According to r2SCAN+rVV10, the reaction Si2H6(g) + H* → Si2H5* + H2(g) (exchange with a surface group; the molecule's Si atom gives one of its own H atoms to the leaving group, and takes the surface's) at a surface Si atom that is rebonded to a step on H-terminated Si(001)-(2×1) with rebonded SB steps (in-plane supercell area 4.73 nm²) (remark: not checked against measurements) has an E_ads before reaction (negative = bound) of -0.37 eV, a reaction energy from separated reactants to separated products of -0.30 eV, a reaction energy to the adsorbed product state, referenced to the separated reactants, before desorption of -0.36 eV and a ΔE_des of the gaseous product of 0.06 eV.
At the rev-vdW-DF2//r2SCAN+rVV10 level, the etch step (*O)3SiF + MeOH(g) → (*O)2SiF(OCH3) + *OH (MeOH breaking the Si-O back bond) on (101) surface of α-cristobalite SiO2 with a single-silanol density of 4.9 nm⁻² (A_cell = 1.63 nm²) (remark: not checked against measurements) shows an adsorption energy E_ads before reaction (negative = exothermic) of -0.72 eV, a product energy relative to the separated reactants of 0.47 eV and a ΔE_rxn (separated reactants → product, best site found) of -0.19 eV.